First-principles data

Within r2SCAN-D4//ωB97X-D3(BJ), the gas-phase dissociation SiPh(OMe) → SiPh + OCH3 (remark: not checked against measurements) is found to have a bond strength (BDE, 0 K) of 4.42 eV.
the BHF + Cl channel of gas-phase BHFCl dissociation was studied in r2SCAN-D4//ωB97X-D3(BJ) (remark: not checked against measurements), where its bond strength (BDE, 0 K) equals 5.22 eV.
Within B2GP-PLYP-D3(BJ)//ωB97X-D3(BJ), the gas-phase dissociation ZnMe(dmae) → ZnMe + dmae (dmae: 2-dimethylaminoethoxo) (remark: not checked against measurements) is found to have a bond strength (BDE, 0 K) of 4.33 eV.
the gas-phase dissociation SnMe3(GeH3) → SnMe2(GeH3) + CH3 was studied in r2SCAN-D4//ωB97X-D3(BJ) (remark: not checked against measurements), where its bond strength (BDE, 0 K) equals 2.62 eV.
Within B2GP-PLYP-D3(BJ)//ωB97X-D3(BJ), the gas-phase dissociation Ge(GeH3)Cl3 → GeCl3 + GeH3 (remark: not checked against measurements) is found to have a bond strength (BDE, 0 K) of 2.96 eV.
the gas-phase dissociation SiFI → SiI + F was studied in ωB97M-V//ωB97X-D3(BJ) (remark: not checked against measurements), where its bond strength (BDE, 0 K) equals 6.22 eV.
bond scission in a free GaCl(PH3) molecule to form GaCl and PH3 was studied in B2GP-PLYP-D3(BJ)//ωB97X-D3(BJ) (remark: not checked against measurements), where its bond strength (BDE, 0 K) equals 0.17 eV.
the gas-phase dissociation BF3(NH3) → BF2(NH3) + F was studied in ωB97M-V//ωB97X-D3(BJ) (remark: not checked against measurements), where its bond strength (BDE, 0 K) equals 7.42 eV.
the SOBr2 + O channel of gas-phase SO2Br2 dissociation was studied in CCSD(T)//ωB97X-D3(BJ) (remark: not checked against measurements), where its bond strength (BDE, 0 K) equals 3.93 eV.
the gas-phase dissociation MeSH → SMe + H (parent molecule: methanethiol) was studied in r2SCAN-D4//ωB97X-D3(BJ) (remark: not checked against measurements), where its bond strength (BDE, 0 K) equals 3.54 eV.
Within PBE0-D3(BJ)//ωB97X-D3(BJ), the gas-phase dissociation Fe(CO)2(NO)2 → Fe(CO)2(NO) + NO (remark: not checked against measurements) is found to have a bond strength (BDE, 0 K) of 1.85 eV.
the gas-phase dissociation ZnEt(SH) → ZnEt + SH was studied in r2SCAN-D4//ωB97X-D3(BJ) (remark: not checked against measurements), where its bond strength (BDE, 0 K) equals 3.58 eV.
the gas-phase dissociation AlH3(C2H4) → AlH3 + C2H4 was studied in CCSD(T)//ωB97X-D3(BJ) (remark: not checked against measurements), where its bond strength (BDE, 0 K) equals 0.39 eV.
Within B2GP-PLYP-D3(BJ)//ωB97X-D3(BJ), the IrHF + H channel of gas-phase IrH2F dissociation (remark: not checked against measurements; a ground state's spin is unsure) is found to have a bond strength (BDE, 0 K) of 3.12 eV.
Within B2GP-PLYP-D3(BJ)//ωB97X-D3(BJ), the gas-phase dissociation B(vinyl)2 → B(vinyl) + C2H3 (remark: not checked against measurements; spin-contaminated) is found to have a bond strength (BDE, 0 K) of 4.08 eV.
Within r2SCAN-D4//ωB97X-D3(BJ), the gas-phase dissociation GaMe2(NiPr2) → GaMe2 + NiPr2 (remark: not checked against measurements) is found to have a bond strength (BDE, 0 K) of 3.09 eV.